Simulation summary

Compound; Symmetry; Method; Result
potassium diiodoaurate(I); R-3m, #166; r²SCAN+rVV10; "shortest Au–I distance 2.55 Å; shortest K–I distance 3.48 Å"
Sc-Cu-Zn compound Sc2Cu6Zn; P-3m1, #164; r2SCAN; "shortest Cu–Cu distance 2.42 Å; shortest Cu–Zn distance 2.44 Å; shortest Sc–Cu distance 2.79 Å"
Na4Ac3PuS8; R-3m; r²SCAN+rVV10; "shortest Pu–S distance 2.85 Å; shortest Ac–S distance 2.96 Å; shortest Na–S distance 2.97 Å"
scandium vanadium germanide (ScVGe); I4/mmm, #139; r2SCAN; "shortest V–Ge distance 2.68 Å; shortest Sc–Ge distance 2.78 Å"